First-principles data

r²SCAN ΔSCF on r²SCAN+rVV10 geometries gives a surface Al atom (bonded to 5 O; 0.7 Å below the adsorbate-free surface's top heavy atom) beside reacted AlMe3 (split into CH3Al (on O) and 2 × CH3 (on Al)) on clean α-Al$_{2}$O$_{3}$(0001) (surface coverage 0.73 nm⁻²) (remark: its lab check passed, but had no case like this; other products may be lower) an E$_{B}$(Al 2p3/2) − E$_{B}$(substrate Al 2p3/2) of 0.00 eV, an Al 2p3/2 core-level shift excluding final-state screening, relative to the same line of the substrate of -0.19 eV and a core-hole screening contribution to the Al 2p3/2 BE shift relative to the substrate signal of 0.19 eV. optB88-vdW//rev-vdW-DF2 gives HCO on Mo(110) at an initial Cp coverage of 2.3 nm⁻² (surface cell area 1.75 nm²) (remark: the same calculation in rev-vdW-DF2 missed its lab check on clean surfaces; the clean surface's cell may differ in width) an E$_{ads}$ − E$_{ads}$(clean surface), positive if weaker of 0.09 eV. r2SCAN gives an In atom (neighbours O at 2.12, 2.15, 2.18, 2.21 and 2.26 Å; H at 1.91 Å; nearest metal In at 3.23 Å; 1.91 Å from the defect) at an O vacancy holding one H (charge +1; as H on metal; the missing O was bonded to 4 In; nearest metals In at 1.9 Å, In at 2.2 Å, In at 2.3 Å, In at 2.5 Å and In at 3.7 Å) in am-In$_{2}$O$_{3}$ (remark: not checked against measurements; a learned potential made the glass; without the cell's charged background, about 0.2 eV higher per unit of positive charge; with the core hole its sign may differ) an initial-state In 1s core-level binding energy shift relative to the In average in the defect-free film of 0.18 eV and an initial-state contribution to the In 1s binding energy shift, referenced to the same atom with no defect present of 0.39 eV. PBE0-D3(BJ) predicts that the gas-phase reaction Ti(NMe2)3(StBu) → Ti(NMe2)3 + StBu has a r(Ti-S), leaving ligand, reactant geometry of 2.345 Å, a summed Wiberg-Mayer bond order to the departing ligand of 0.85, a relaxed bond stiffness (inverse compliance) of the bond being cleaved of 156 N/m, a net charge on the dissociating ligand in the undissociated reactant from Bader analysis of -0.60 e and a non-ZPE-corrected dissociation energy to fragments in their unrelaxed geometries of 367 kJ mol⁻¹. r2SCAN predicts that an O atom (bonded to 2 In, 1 Ga and 1 Zn; 3.20 Å from the defect) at an O vacancy (charge 0; the missing O was bonded to 2 In and 1 Ga; nearest metals Ga at 1.6 Å, In at 1.8 Å, In at 2.4 Å, Ga at 3.4 Å and In at 3.6 Å) in InGaZnO$_{4}$ in a low-density amorphous state at 4.75 g/cm³ (remark: not checked against measurements; a learned potential made the glass; with the core hole its sign may differ) has an initial-state O 1s core-level binding energy shift relative to the O average in the defect-free film of 0.23 eV and an initial-state contribution to the O 1s binding energy shift, referenced to the same atom with no defect present of -0.21 eV. r²SCAN+rVV10 gives a single Mo adatom on Ti-substituted Ru(0001) (Ti in 1/4 of the top layer) (remark: this method missed its lab check on metal adatoms; the added element's arrangement is assumed) an E$_{ads}$ (vs. isolated atom, negative = bound) of -5.548 eV. r²SCAN+rVV10 predicts that the 180° (010) wall between ferroelectric domains of Pca21 orthorhombic HfO$_{2}$ (with the tetragonal pattern reversed and the polar layers in register, which is locally Pbca, strained across the polar axis by +1.5% along a and 0% along b) (remark: not checked against measurements) has an E$_{DW}$ of -21.4 mJ/m², a wall-migration barrier for the entire wall advancing one step, each O staying in its own cation tetrahedron of 699.7 mJ/m², a critical field for rigid domain-wall motion at 0 K with oxygen remaining in its cation tetrahedron of 49 MV/cm, a polarization change across the domain wall, O staying in its cation tetrahedron of 102.2 μC/cm² and a wall-normal expansion of -4 pm. harmonic transition-state theory on optB88-vdW//rev-vdW-DF2 gives BCl* → B* + Cl* on W(110) (remark: the same calculation in rev-vdW-DF2 missed its lab check on barriers) a log₁₀ of the forward rate constant k$_{f}$ (s⁻¹) at 200 °C of 6.4, a log₁₀ of the forward rate constant k$_{f}$ (s⁻¹) at 300 °C of 7.4, a log₁₀ of the forward rate constant k$_{f}$ (s⁻¹) at 400 °C of 8.1 and a common logarithm of the rate constant of the back reaction in s⁻¹ per site, at 300 °C and unit coverages of 3.8.